Relaxed structures from a DFT study of these cases:
- an O vacancy with Mg in place of Hf beside it near the interface of amorphous HfO2 on amorphous In2O3
- an O vacancy near the interface of amorphous HfO2 on amorphous In2O3

They can include metastable forms and reference structures, such as a clean host or a free molecule. Learned potentials proposed many of the starting structures, and made any amorphous part.

A periodic cell (Hf39In52MgO157, charge -2), relaxed in r2SCAN:
249
Lattice="11 0 0 0 11 0 0 0 26.2338" pbc="T T T"
O 10.898 9.508 0.026
Hf 7.727 8.166 0.194
O 5.856 9.495 0.249
Hf 5.572 5.512 0.318
O 9.53 7.167 0.259
O 0 4.596 0.404
O 3.895 6.491 0.548
In 9.851 0.256 0.61
O 1.08 0.847 0.578
In 1.813 5.727 0.566
O 7.743 0.888 0.734
O 2.724 3.703 1.002
O 2.813 9.678 1.127
In 5.74 0.369 1.381
In 0.768 2.94 1.434
In 4.366 8.322 1.451
O 3.784 1.289 1.595
O 6.509 7.234 1.659
O 8.677 9.357 1.659
O 9.911 2.002 1.876
In 10.715 8.346 1.917
In 7.935 2.887 2.038
O 5.576 4.64 2.101
O 1.49 7.253 2.095
In 2.128 0.16 2.453
O 6.1 2.045 2.626
In 4.184 3.095 2.695
O 1.008 4.762 2.904
O 8.253 4.743 3.032
O 0.208 10.193 3.099
O 5.638 10.156 3.184
O 1.375 1.962 3.297
In 7.5 9.16 3.324
O 4.26 7.503 3.415
In 6.497 5.951 3.461
In 10.153 5.345 3.643
O 9.966 7.456 3.729
In 2.354 6.449 3.8
In 10.281 1.407 3.896
O 8.244 1.99 4.069
O 3.486 4.529 4.178
O 7.136 7.588 4.531
O 2.703 10.559 4.481
In 6.342 0.942 4.551
O 4.345 2.018 4.625
O 10.407 3.406 4.718
In 1.549 3.619 4.682
In 4.255 9.046 4.875
O 7.923 10.428 4.907
In 0.829 9.628 5.096
O 2.248 8.048 5.291
O 6.424 5.013 5.416
In 8.319 3.567 5.517
O 1.232 5.595 5.577
O 10.7 0.476 5.689
O 9.248 5.485 5.714
In 8.941 7.513 5.67
In 4.803 3.723 5.806
In 3.216 0.882 6.112
O 5.124 10.706 6.108
O 6.689 2.388 6.193
O 1.823 2.559 6.441
O 10.363 8.879 6.465
O 4.636 7.929 6.66
In 8.99 10.543 6.659
In 2.619 6.718 6.997
In 10.741 4.955 7.122
O 4.174 5.198 7.216
In 6.012 6.326 7.171
O 7.584 7.869 7.229
O 4.217 2.348 7.44
O 9.615 3.085 7.397
In 0.326 1.559 7.534
O 1.886 10.875 7.505
In 5.998 1.342 7.835
In 5.759 9.301 7.936
O 7.407 10.762 8.037
O 1.587 5.031 8.153
O 10.127 0.06 8.394
O 10.114 6.525 8.366
In 2.951 3.577 8.544
O 7.277 5.12 8.597
O 1.725 7.685 8.575
In 0.308 9.173 8.608
O 4.686 10.919 8.917
In 8.251 7.128 9.139
O 5.9 7.569 9.133
O 1.508 2.119 9.331
In 8.672 3.451 9.332
In 2.642 0.267 9.531
O 6.597 2.365 9.567
O 9.511 8.836 9.727
In 0.769 6.067 9.791
O 10.478 4.309 9.858
In 8.634 10.781 10.032
O 4.005 4.213 10.176
In 6.002 4.461 10.187
O 1.325 9.934 10.363
O 9.306 1.787 10.6
O 6.671 9.962 10.678
In 5.606 0.758 10.802
In 0.354 2.876 11.078
O 3.633 1.061 11.223
O 7.873 7.253 11.225
In 5.631 7.976 11.193
O 7.809 4.223 11.275
O 3.503 7.473 11.406
O 1.632 4.77 11.495
O 0.467 7.205 11.485
O 5.698 5.864 11.747
In 9.631 8.225 11.855
In 3.615 5.41 12.017
In 1.991 8.775 12.011
O 8.963 10.269 12.109
In 8.28 2.554 12.416
O 6.712 1.167 12.471
O 1.066 1.722 12.717
O 10.205 3.672 12.821
In 7.634 5.768 12.793
In 3.12 2.122 12.942
In 0.222 5.508 12.987
O 4.475 3.619 13.073
O 5.636 8.804 13.121
In 7.086 10.244 13.272
O 9.445 6.685 13.43
O 0.019 8.908 13.368
In 10.211 10.782 13.719
O 9.252 1.594 14.018
O 3.949 5.936 14.149
O 7.22 3.56 14.164
O 1.52 4.06 14.251
In 2.397 10.231 14.414
O 3.753 0.96 14.522
Hf 0.184 2.636 14.535
O 6.569 6.123 14.575
Mg 5.017 7.661 14.636
O 8.754 9.4 14.665
Hf 5.335 4.304 14.798
O 0.774 6.468 14.795
O 0.6 0.543 15.096
O 6.865 0.373 15.173
Hf 10.466 7.989 15.177
Hf 2.448 5.561 15.546
Hf 7.935 2.21 15.614
O 9.708 3.611 15.64
O 1.208 8.889 15.66
O 6.437 8.511 15.83
O 3.574 3.843 15.931
Hf 4.869 0.577 16.186
O 3.705 9.881 16.157
O 5.904 2.623 16.264
O 9.186 6.495 16.265
O 3.386 7.157 16.378
O 9.145 0.793 16.542
Hf 7.165 6.847 16.511
Hf 8.011 10.013 16.511
O 0.922 2.46 16.571
O 5.721 5.349 16.723
O 9.998 9.297 16.882
Hf 2.397 8.63 17.237
Hf 0.108 0.775 17.333
Hf 9.416 4.703 17.266
O 1.751 5.057 17.402
O 8.06 3.21 17.479
O 6.206 10.693 17.509
Hf 2.572 3.132 17.642
O 3.654 1.199 17.658
O 7.859 8.331 17.893
Hf 6.25 3.972 17.997
O 1.399 10.393 18.001
O 0.684 7.497 18.096
O 7.674 5.581 18.283
O 4.4 3.48 18.561
O 10.618 4.464 18.794
Hf 9.995 8.606 18.814
O 8.468 10.417 18.804
O 1.5 1.703 18.947
O 10.094 1.567 19.013
O 3.184 9.037 19.174
Hf 6.576 9.678 19.152
Hf 1.229 5.865 19.318
Hf 2.898 0.162 19.352
O 5.828 7.834 19.378
O 3.18 6.215 19.644
O 2.127 3.903 19.658
O 9.124 7.16 19.914
O 4.945 10.718 19.934
Hf 0.246 2.947 20.111
O 6.143 4.478 20.101
Hf 7.174 6.412 20.188
O 10.471 9.909 20.288
Hf 8.963 0.603 20.399
Hf 4.075 3.715 20.516
Hf 4.026 7.685 20.494
O 7.205 1.808 20.59
O 0.541 7.461 20.64
O 3.674 1.732 20.784
O 7.182 10.26 21.075
O 0.289 4.942 21.196
O 1.935 10.772 21.219
O 9.589 2.502 21.324
O 8.423 5.156 21.324
Hf 5.609 0.802 21.511
O 5.501 6.664 21.519
Hf 0.857 9.121 21.731
Hf 7.441 3.5 21.82
Hf 9.926 6.542 21.824
O 1.093 2.49 22.001
O 3.196 4.738 22.017
O 7.818 7.629 21.976
O 2.812 8.084 22.058
O 5.371 2.873 22.161
O 9.33 0.144 22.374
O 10.032 8.537 22.651
O 4.275 10.953 22.743
Hf 2.477 1.08 22.82
Hf 8.065 9.576 22.876
Hf 1.322 4.467 23.018
O 6.476 4.782 23.231
O 0.664 6.483 23.223
Hf 10.242 1.806 23.263
Hf 6.514 6.806 23.354
O 6.808 0.32 23.548
O 8.216 2.775 23.499
Hf 4.455 4.402 23.622
O 6.187 8.834 23.657
O 0.82 0.615 23.817
O 3.005 2.828 23.834
O 1.178 9.055 23.824
O 9.213 6.303 23.894
O 10.752 3.676 24.003
O 4.588 6.438 23.991
Hf 2.652 7.322 24.003
O 2.5 5.245 24.527
Hf 5.054 10.319 24.534
Hf 10.492 7.886 24.68
O 8.614 9.045 24.804
O 3.148 0.43 24.878
O 3.553 8.92 24.912
O 9.382 1.145 25.016
Hf 7.451 1.775 25.089
In 9.408 4.77 25.325
O 6.903 6.575 25.425
O 4.976 3.902 25.529
O 5.493 1.154 25.584
O 1.306 7.41 25.613
Hf 1.812 10.076 25.57
In 3.541 2.249 25.882
O 7.851 3.613 26.183

A periodic cell (Hf39In52MgO157), relaxed in r2SCAN:
249
Lattice="11 0 0 0 11 0 0 0 26.2338" pbc="T T T"
O 10.903 9.511 0.02
Hf 7.715 8.17 0.207
O 5.844 9.511 0.241
Hf 5.476 5.561 0.272
O 9.52 7.196 0.297
O 10.944 4.599 0.429
O 1.073 0.868 0.545
In 9.828 0.239 0.626
O 3.808 6.538 0.562
O 7.728 0.881 0.737
In 1.743 5.744 0.702
O 2.696 3.722 0.99
O 2.803 9.72 1.107
In 5.72 0.392 1.366
In 0.75 2.918 1.368
In 4.332 8.357 1.465
O 3.775 1.322 1.578
O 6.447 7.295 1.667
O 8.659 9.386 1.66
O 9.895 2.008 1.857
In 10.69 8.389 1.92
In 7.922 2.895 2.015
O 5.534 4.687 2.057
O 1.483 7.355 2.149
In 2.12 0.193 2.43
O 6.085 2.078 2.613
In 4.169 3.134 2.668
O 1.004 4.853 2.878
O 8.195 4.734 3.08
O 0.179 10.255 3.082
O 5.597 10.195 3.18
O 1.365 2.009 3.264
In 7.443 9.181 3.298
In 6.427 5.984 3.442
O 4.23 7.537 3.445
In 10.114 5.384 3.587
O 9.934 7.491 3.72
In 2.332 6.518 3.845
In 10.282 1.455 3.873
O 8.24 1.998 4.06
O 3.479 4.564 4.17
O 2.688 10.589 4.448
In 6.326 0.974 4.527
O 7.087 7.613 4.514
O 4.336 2.049 4.609
In 1.541 3.671 4.635
O 10.399 3.47 4.697
In 4.229 9.082 4.89
O 7.869 10.431 4.906
In 0.806 9.683 5.064
In 8.273 3.63 5.44
O 6.375 5.05 5.411
O 2.217 8.115 5.362
O 1.25 5.644 5.583
In 8.896 7.562 5.63
O 10.687 0.526 5.67
O 9.212 5.534 5.684
In 4.766 3.749 5.8
In 3.191 0.936 6.057
O 5.099 10.725 6.118
O 6.673 2.425 6.173
O 1.814 2.627 6.408
O 10.331 8.929 6.446
In 8.961 10.623 6.62
O 4.6 7.935 6.688
In 10.73 4.99 7.036
In 2.594 6.775 7.053
O 4.144 5.216 7.248
In 5.99 6.337 7.16
O 7.542 7.888 7.202
O 9.621 3.139 7.403
O 1.88 10.944 7.447
In 0.316 1.631 7.502
O 4.189 2.358 7.458
In 5.995 1.376 7.815
In 5.765 9.326 7.883
O 7.401 10.789 8.05
O 1.542 5.079 8.154
O 10.104 0.126 8.35
O 10.081 6.523 8.342
In 2.961 3.668 8.532
In 0.261 9.223 8.482
O 7.248 5.158 8.615
O 1.706 7.729 8.7
O 4.732 10.935 8.945
In 8.219 7.156 9.101
O 5.927 7.66 9.175
O 1.507 2.211 9.322
In 8.664 3.475 9.325
In 2.683 0.402 9.421
O 6.611 2.394 9.555
O 9.497 8.858 9.689
In 0.662 6.056 9.781
O 10.427 4.343 9.962
In 8.675 10.824 10.005
O 3.997 4.217 10.22
In 5.998 4.476 10.211
O 1.257 10.12 10.156
O 9.33 1.806 10.619
In 5.624 0.788 10.79
O 6.769 10.01 10.813
In 0.353 2.897 11.101
O 3.628 0.989 11.236
O 7.888 7.226 11.224
In 5.687 8.006 11.244
O 7.808 4.235 11.303
In 1.967 8.707 11.426
O 1.639 4.885 11.512
O 0.395 7.281 11.481
O 3.571 7.532 11.488
O 5.709 5.894 11.765
In 9.581 8.238 11.813
In 3.649 5.423 12.08
O 9.11 10.238 12.119
O 6.731 1.215 12.45
In 8.32 2.57 12.444
O 1.069 1.763 12.75
In 7.684 5.782 12.788
In 3.144 2.111 12.924
O 10.212 3.735 12.874
In 0.266 5.543 13.024
O 4.488 3.612 13.083
O 1.184 9.679 13.088
O 5.635 8.854 13.168
In 7.119 10.286 13.174
O 9.549 6.848 13.475
In 10.458 10.808 13.598
O 9.345 1.549 13.998
O 7.235 3.424 14.18
O 4.054 5.951 14.2
O 1.555 4.074 14.27
O 3.763 0.881 14.471
Hf 0.192 2.676 14.578
O 6.771 5.95 14.62
O 9.181 9.345 14.637
In 2.305 10.376 14.706
Hf 5.406 4.266 14.802
O 0.867 6.493 14.793
Mg 4.844 7.996 14.868
O 6.991 0.268 15.115
O 0.618 0.6 15.182
Hf 10.455 7.864 15.38
Hf 7.994 2.126 15.616
Hf 2.532 5.532 15.551
O 9.684 3.578 15.662
O 6.646 8.461 15.71
O 1.202 8.859 15.685
O 3.622 3.796 15.929
O 3.877 9.696 15.952
Hf 4.962 0.54 16.158
O 5.936 2.509 16.25
O 9.25 6.421 16.341
O 3.443 7.151 16.41
Hf 7.197 6.765 16.506
Hf 8.106 9.93 16.497
O 9.206 0.721 16.566
O 0.912 2.507 16.621
O 5.74 5.28 16.735
O 10.011 9.156 16.991
Hf 9.406 4.608 17.34
Hf 2.364 8.53 17.314
Hf 0.151 0.79 17.382
O 1.833 5.038 17.413
O 6.265 10.616 17.445
O 8.061 3.106 17.512
O 3.669 1.083 17.565
Hf 2.612 3.107 17.64
O 7.818 8.266 17.893
O 1.486 10.378 17.923
Hf 6.269 3.898 18.02
O 0.734 7.444 18.072
O 7.693 5.506 18.297
O 4.442 3.332 18.576
O 10.666 4.416 18.801
O 8.511 10.343 18.81
O 1.547 1.658 18.948
Hf 10.027 8.551 18.928
O 10.121 1.545 19.032
Hf 6.606 9.629 19.134
O 3.212 9 19.177
Hf 1.271 5.805 19.341
Hf 2.945 0.117 19.361
O 5.834 7.807 19.431
O 3.204 6.206 19.642
O 2.168 3.865 19.654
O 9.105 7.109 19.934
O 4.988 10.711 19.888
Hf 0.285 2.902 20.138
O 6.136 4.444 20.099
Hf 7.161 6.369 20.222
O 10.512 9.907 20.318
Hf 8.974 0.572 20.412
Hf 4.11 3.646 20.533
Hf 4.044 7.646 20.547
O 7.229 1.775 20.587
O 0.514 7.458 20.589
O 3.682 1.671 20.804
O 7.204 10.215 21.059
O 0.323 4.911 21.184
O 1.967 10.707 21.211
O 9.619 2.46 21.336
O 8.437 5.108 21.331
Hf 5.643 0.749 21.52
O 5.497 6.614 21.566
Hf 7.463 3.454 21.838
Hf 9.928 6.5 21.846
Hf 0.882 9.078 21.769
O 1.121 2.446 22
O 3.226 4.699 21.995
O 7.82 7.58 21.986
O 2.797 8.019 22.09
O 5.396 2.821 22.159
O 9.328 0.111 22.378
O 10.032 8.498 22.654
O 4.286 10.885 22.718
Hf 2.516 1.043 22.807
Hf 8.065 9.539 22.88
Hf 1.347 4.434 23.02
O 6.492 4.742 23.236
O 0.652 6.443 23.213
Hf 10.265 1.754 23.274
Hf 6.553 6.765 23.399
O 6.806 0.292 23.515
O 8.253 2.754 23.51
Hf 4.465 4.382 23.62
O 6.192 8.796 23.663
O 0.848 0.549 23.799
O 3.016 2.804 23.816
O 9.189 6.271 23.906
O 1.171 8.996 23.856
O 10.788 3.625 24.01
O 4.632 6.4 24.09
Hf 2.648 7.28 24.066
O 2.527 5.212 24.489
Hf 5.056 10.289 24.537
Hf 10.479 7.857 24.707
O 8.607 9.022 24.805
O 3.168 0.428 24.852
O 3.538 8.91 24.925
O 9.387 1.092 25.01
Hf 7.457 1.743 25.087
In 9.401 4.7 25.287
O 4.965 3.893 25.535
O 6.923 6.549 25.464
Hf 1.802 10.106 25.544
O 5.496 1.145 25.557
O 1.264 7.321 25.631
In 3.538 2.256 25.868
O 7.868 3.557 26.163

A periodic cell (Hf39In52MgO157), relaxed in r2SCAN:
249
Lattice="11 0 0 0 11 0 0 0 26.2338" pbc="T T T"
O 10.902 9.501 0.007
Hf 7.731 8.155 0.201
O 5.862 9.491 0.244
Hf 5.546 5.522 0.312
O 9.54 7.172 0.271
O 10.997 4.59 0.387
O 3.873 6.503 0.541
In 9.855 0.242 0.641
O 1.075 0.851 0.566
In 1.8 5.722 0.596
O 7.744 0.881 0.75
O 2.721 3.702 0.995
O 2.809 9.687 1.117
In 5.734 0.368 1.379
In 0.761 2.931 1.407
In 4.353 8.329 1.455
O 3.782 1.292 1.585
O 6.485 7.239 1.655
O 8.664 9.354 1.663
O 9.903 2.011 1.886
In 10.703 8.341 1.901
In 7.923 2.881 2.034
O 5.56 4.643 2.091
O 1.486 7.268 2.098
In 2.12 0.166 2.442
O 6.09 2.043 2.636
In 4.177 3.094 2.688
O 0.98 4.77 2.886
O 0.182 10.208 3.049
O 8.222 4.732 3.05
O 5.601 10.162 3.188
O 1.361 1.97 3.285
In 7.466 9.172 3.317
O 4.24 7.507 3.428
In 6.459 5.957 3.46
In 10.125 5.369 3.619
In 2.338 6.461 3.801
O 9.987 7.49 3.756
In 10.277 1.456 3.909
O 8.232 1.996 4.087
O 3.476 4.529 4.169
O 7.117 7.593 4.518
O 2.651 10.56 4.485
In 6.305 0.949 4.558
O 4.315 2.008 4.634
In 1.552 3.625 4.65
O 10.405 3.447 4.775
In 4.204 9.051 4.882
O 7.852 10.429 4.925
In 0.752 9.6 5.021
O 2.199 8.064 5.304
O 6.367 5.021 5.423
In 8.246 3.595 5.484
O 1.232 5.61 5.549
O 10.681 0.475 5.678
O 9.175 5.506 5.658
In 8.896 7.533 5.682
In 4.756 3.717 5.815
In 3.164 0.877 6.114
O 6.647 2.389 6.208
O 5.057 10.685 6.151
O 1.794 2.559 6.419
O 10.316 8.909 6.47
In 8.945 10.591 6.645
O 4.565 7.917 6.681
In 10.705 4.923 6.977
In 2.567 6.741 7.008
O 4.12 5.196 7.237
In 5.958 6.332 7.176
O 7.507 7.882 7.224
O 9.573 3.101 7.413
In 0.291 1.599 7.522
O 4.166 2.344 7.467
O 1.843 10.898 7.572
In 5.963 1.376 7.877
In 5.694 9.327 7.919
O 1.512 5.012 8.101
O 7.362 10.779 8.057
O 10.008 6.442 8.279
O 10.076 0.117 8.379
In 0.299 9.265 8.527
In 2.938 3.633 8.554
O 7.22 5.16 8.62
O 1.652 7.692 8.626
O 4.67 10.96 9.002
In 8.207 7.164 9.117
O 5.853 7.658 9.19
O 1.475 2.177 9.349
In 8.635 3.484 9.332
In 2.633 0.366 9.556
O 6.566 2.402 9.607
In 0.616 6.013 9.681
O 9.505 8.854 9.681
O 10.406 4.313 9.974
In 8.591 10.813 9.993
O 3.979 4.261 10.198
In 5.976 4.501 10.216
O 1.255 10.04 10.346
O 9.275 1.81 10.623
O 6.668 10.032 10.797
In 5.544 0.819 10.878
In 0.314 2.845 11.101
O 7.863 7.308 11.225
O 3.553 1.077 11.338
O 7.79 4.274 11.311
In 5.637 8.052 11.261
O 0.317 7.123 11.377
O 1.639 4.775 11.521
O 3.494 7.556 11.617
In 1.802 8.595 11.677
O 5.669 5.932 11.752
In 9.612 8.289 11.827
In 3.62 5.407 12.075
O 9.009 10.298 12.061
In 8.256 2.589 12.439
O 6.696 1.212 12.509
O 0.932 1.585 12.752
In 7.651 5.848 12.763
O 10.214 3.695 12.874
In 0.207 5.515 12.934
In 3.019 2.203 13.049
O 4.498 3.607 13.088
O 5.623 8.876 13.196
O 0.349 9.052 13.194
In 7.135 10.275 13.223
O 9.506 6.83 13.435
In 10.422 10.913 13.444
O 9.273 1.587 14.014
O 7.232 3.506 14.184
O 1.641 3.897 14.212
O 4.015 5.941 14.192
O 3.676 0.961 14.592
Hf 0.133 2.667 14.588
O 6.732 6.039 14.589
O 8.983 9.422 14.599
O 0.821 6.402 14.724
Hf 5.394 4.33 14.791
Mg 4.819 8.06 14.897
O 6.951 0.347 15.147
Hf 10.521 8.002 15.123
O 0.455 0.573 15.169
In 2.26 10.617 15.288
Hf 2.5 5.514 15.522
Hf 7.977 2.208 15.624
O 1.354 8.776 15.59
O 9.718 3.65 15.657
O 6.583 8.526 15.782
O 3.625 3.825 15.945
O 3.984 9.727 16.059
Hf 5.04 0.588 16.187
O 5.949 2.577 16.277
O 9.29 6.536 16.269
O 3.438 7.117 16.407
Hf 7.23 6.826 16.453
Hf 8.13 9.991 16.457
O 9.161 0.81 16.596
O 0.92 2.439 16.621
O 5.761 5.346 16.713
O 10.115 9.294 16.873
Hf 9.443 4.732 17.307
Hf 0.081 0.788 17.427
O 1.781 5.034 17.386
Hf 2.372 8.446 17.357
O 8.092 3.225 17.485
O 6.322 10.704 17.497
O 3.727 1.156 17.605
Hf 2.615 3.118 17.64
O 1.641 10.46 17.645
O 7.927 8.335 17.857
Hf 6.285 3.976 17.999
O 0.726 7.469 18.099
O 7.713 5.598 18.267
O 4.441 3.439 18.556
O 10.652 4.447 18.807
Hf 9.972 8.586 18.811
O 8.566 10.373 18.817
O 1.521 1.623 18.973
O 10.093 1.597 19.047
Hf 6.651 9.651 19.128
O 3.15 9.032 19.189
Hf 2.98 0.142 19.337
Hf 1.266 5.809 19.36
O 5.867 7.826 19.364
O 2.171 3.866 19.642
O 3.204 6.252 19.592
O 9.132 7.152 19.923
O 4.999 10.663 19.911
Hf 0.283 2.921 20.147
O 6.176 4.461 20.09
Hf 7.193 6.391 20.209
O 10.607 9.898 20.198
Hf 8.976 0.6 20.426
Hf 4.137 3.661 20.522
Hf 4.074 7.671 20.511
O 7.243 1.786 20.589
O 0.569 7.404 20.635
O 3.737 1.681 20.743
O 7.237 10.236 21.051
O 0.335 4.896 21.194
O 1.996 10.736 21.21
O 8.462 5.124 21.311
O 9.623 2.479 21.356
Hf 5.654 0.758 21.517
O 5.521 6.647 21.518
Hf 0.907 9.083 21.713
Hf 7.483 3.475 21.834
Hf 9.953 6.513 21.834
O 1.136 2.448 21.999
O 3.236 4.705 21.987
O 7.836 7.595 21.982
O 5.407 2.835 22.15
O 2.837 8.046 22.054
O 9.381 0.098 22.358
O 10.06 8.511 22.622
O 4.301 10.924 22.73
Hf 2.506 1.042 22.822
Hf 8.087 9.545 22.878
Hf 1.362 4.431 23.029
O 6.499 4.764 23.21
O 0.678 6.443 23.221
Hf 10.269 1.765 23.29
Hf 6.545 6.786 23.379
O 6.83 0.303 23.513
O 8.249 2.761 23.516
Hf 4.479 4.387 23.617
O 6.201 8.815 23.643
O 0.852 0.577 23.829
O 3.026 2.812 23.817
O 1.196 9.023 23.813
O 9.222 6.28 23.892
O 10.79 3.635 24.003
O 4.619 6.419 24.003
Hf 2.668 7.3 24.019
O 2.538 5.223 24.509
Hf 5.068 10.295 24.536
Hf 10.506 7.867 24.68
O 8.62 9.009 24.791
O 3.172 0.42 24.869
O 3.561 8.91 24.91
O 9.39 1.091 25.017
Hf 7.466 1.752 25.099
In 9.415 4.728 25.301
O 6.922 6.55 25.436
O 4.99 3.892 25.525
O 5.511 1.137 25.569
O 1.308 7.378 25.609
Hf 1.812 10.079 25.553
In 3.552 2.247 25.874
O 7.872 3.576 26.175

A periodic cell (Hf39In52MgO157), relaxed in r2SCAN:
249
Lattice="11 0 0 0 11 0 0 0 26.2338" pbc="T T T"
O 10.905 9.528 0.037
Hf 7.701 8.23 0.207
O 5.891 9.543 0.192
Hf 5.442 5.621 0.273
O 9.516 7.203 0.266
O 10.974 4.621 0.429
In 9.839 0.271 0.615
O 1.081 0.874 0.557
O 3.804 6.628 0.619
O 7.745 0.912 0.727
In 1.744 5.792 0.766
O 2.71 3.754 0.995
O 2.839 9.721 1.138
In 5.742 0.411 1.361
In 0.767 2.94 1.389
O 3.784 1.34 1.575
In 4.41 8.421 1.612
O 6.458 7.358 1.719
O 8.662 9.389 1.674
O 9.905 2.027 1.868
In 7.927 2.909 2.029
O 5.531 4.708 2.043
In 10.665 8.403 1.962
O 1.459 7.377 2.219
In 2.14 0.192 2.461
O 6.099 2.068 2.641
In 4.184 3.146 2.677
O 1.011 4.849 2.894
O 8.206 4.773 3.002
O 5.559 10.092 3.062
O 0.187 10.251 3.101
O 1.373 2.002 3.273
In 7.418 9.11 3.297
In 6.437 5.953 3.469
O 4.244 7.507 3.549
In 10.105 5.356 3.61
O 9.878 7.463 3.734
In 10.279 1.451 3.879
In 2.342 6.509 3.894
O 8.238 2.018 4.096
O 3.495 4.548 4.191
O 2.69 10.536 4.448
In 6.312 0.952 4.569
O 4.317 2.034 4.596
O 7.055 7.583 4.58
O 10.421 3.458 4.71
In 1.566 3.65 4.651
O 7.854 10.421 4.849
In 4.25 9.029 5.031
In 0.82 9.66 5.089
O 6.398 4.972 5.421
O 2.235 8.089 5.444
In 8.268 3.558 5.55
O 1.272 5.615 5.61
O 10.665 0.489 5.661
O 9.204 5.478 5.713
In 8.871 7.504 5.673
In 4.796 3.662 5.834
In 3.194 0.889 6.04
O 5.083 10.735 6.068
O 6.649 2.338 6.257
O 1.813 2.588 6.43
O 10.31 8.886 6.428
In 8.931 10.583 6.582
O 4.634 7.902 6.832
In 10.759 4.922 7.029
In 2.636 6.72 7.103
In 5.999 6.229 7.195
O 4.148 5.114 7.254
O 7.558 7.788 7.301
O 9.662 3.054 7.374
O 1.854 10.882 7.404
In 0.311 1.535 7.495
O 4.168 2.224 7.501
In 5.938 1.235 7.942
O 7.387 10.7 8.008
O 1.557 5.01 8.17
In 5.884 9.113 8.209
O 10.072 0.026 8.336
O 10.158 6.509 8.303
In 2.935 3.56 8.515
In 0.195 9.074 8.469
O 7.324 4.992 8.57
O 1.734 7.67 8.74
O 4.655 10.736 9.047
In 8.267 6.92 9.137
O 5.895 7.21 9.211
O 1.473 2.127 9.35
In 8.646 3.299 9.268
In 2.613 0.298 9.389
O 6.745 2.32 9.497
O 9.462 8.727 9.693
In 0.684 5.995 9.781
O 10.357 4.313 9.905
In 8.611 10.7 9.958
O 1.175 10.02 10.13
O 3.996 4.013 10.218
In 6.017 4.298 10.17
O 6.751 9.512 10.341
O 9.363 1.652 10.655
In 0.25 2.912 11.079
In 5.312 10.78 11.181
O 7.807 3.982 11.275
O 8.009 6.896 11.293
In 5.798 7.629 11.279
O 3.43 0.578 11.374
In 2.006 8.684 11.41
O 1.616 4.806 11.483
O 0.441 7.239 11.479
O 3.574 7.429 11.486
O 5.714 5.624 11.804
In 9.586 8.156 11.773
In 3.639 5.311 11.996
O 9.021 10.12 12.115
In 8.041 2.215 12.305
O 6.704 0.674 12.357
O 0.968 1.866 12.739
In 3.091 2.035 12.815
O 5.44 9.093 12.822
O 10.063 4.04 12.948
In 8.136 5.348 12.857
O 4.376 3.55 13.084
In 0.397 5.65 13.054
O 1.168 9.692 13.072
In 7.249 9.951 13.53
In 10.459 10.893 13.475
O 9.661 6.992 13.559
O 9.32 1.619 13.912
O 7.164 3.276 14.024
O 4.104 5.984 14.171
O 1.513 4.169 14.298
O 3.723 0.939 14.454
O 6.948 5.81 14.496
Hf 0.126 2.788 14.564
Hf 5.408 4.29 14.692
O 9.197 9.507 14.687
In 2.256 10.456 14.69
O 0.963 6.621 14.832
Mg 4.703 8.089 14.788
O 7.003 0.345 15.149
O 0.577 0.698 15.14
O 6.711 8.512 15.224
Hf 10.466 7.925 15.363
Hf 7.981 2.18 15.597
Hf 2.588 5.588 15.551
O 9.606 3.627 15.666
O 1.159 9.009 15.749
O 3.631 3.837 15.909
O 3.889 9.763 15.893
Hf 4.941 0.647 16.134
O 5.924 2.605 16.189
O 9.237 6.455 16.288
Hf 7.194 6.831 16.302
O 3.465 7.252 16.358
Hf 8.106 10.019 16.546
O 9.217 0.781 16.592
O 0.887 2.612 16.593
O 5.731 5.388 16.604
O 9.872 9 17.056
Hf 2.407 8.624 17.306
Hf 0.159 0.897 17.375
Hf 9.354 4.689 17.351
O 1.893 5.115 17.417
O 6.251 10.775 17.438
O 3.606 1.118 17.523
O 8.002 3.182 17.512
Hf 2.613 3.169 17.617
O 7.34 8.372 17.634
Hf 6.226 4.027 17.95
O 1.358 10.388 18.032
O 0.849 7.501 18.089
O 7.652 5.627 18.22
O 4.442 3.377 18.549
O 10.668 4.501 18.769
O 8.523 10.281 18.808
O 1.537 1.733 18.921
O 10.105 1.608 19.015
Hf 10.262 8.655 19.02
Hf 6.557 9.711 19.108
O 3.258 9.07 19.161
Hf 1.313 5.857 19.336
Hf 2.932 0.188 19.387
O 2.17 3.924 19.637
O 5.834 7.924 19.572
O 3.243 6.254 19.67
O 9.085 7.298 19.838
O 4.977 10.826 19.872
O 6.134 4.539 20.038
Hf 0.274 2.979 20.124
Hf 7.16 6.455 20.198
Hf 8.96 0.618 20.404
O 10.547 10.052 20.411
Hf 4.121 3.728 20.515
O 7.234 1.844 20.579
O 0.517 7.587 20.59
Hf 4.05 7.7 20.605
O 3.663 1.754 20.8
O 7.194 10.289 21.039
O 0.329 5.009 21.153
O 2.01 10.755 21.214
O 9.616 2.531 21.312
O 8.457 5.193 21.265
Hf 5.646 0.828 21.518
O 5.489 6.626 21.598
Hf 7.484 3.528 21.813
Hf 9.911 6.604 21.841
Hf 0.902 9.179 21.855
O 1.119 2.534 21.982
O 3.217 4.744 21.987
O 7.834 7.63 21.965
O 5.406 2.908 22.116
O 2.786 8.076 22.13
O 9.274 0.203 22.376
O 10.028 8.582 22.672
O 4.29 10.966 22.718
Hf 2.522 1.122 22.809
Hf 8.045 9.61 22.875
Hf 1.329 4.511 23.007
O 6.518 4.79 23.23
O 0.612 6.508 23.216
Hf 10.257 1.824 23.257
Hf 6.59 6.803 23.413
O 6.8 0.336 23.514
O 8.234 2.781 23.474
Hf 4.471 4.443 23.608
O 6.182 8.839 23.621
O 0.826 0.578 23.704
O 3.04 2.854 23.82
O 9.143 6.329 23.878
O 1.177 9.037 23.912
O 10.765 3.703 23.99
O 4.657 6.442 24.134
Hf 2.659 7.328 24.111
O 2.533 5.264 24.462
Hf 5.061 10.332 24.534
Hf 10.473 7.91 24.728
O 8.594 9.072 24.805
O 3.145 0.47 24.858
O 3.554 8.96 24.927
O 9.406 1.155 25.004
Hf 7.47 1.801 25.087
In 9.409 4.796 25.326
O 4.967 3.95 25.522
O 6.916 6.595 25.49
O 5.503 1.191 25.557
Hf 1.834 10.124 25.612
O 1.267 7.342 25.654
In 3.56 2.297 25.873
O 7.896 3.586 26.156
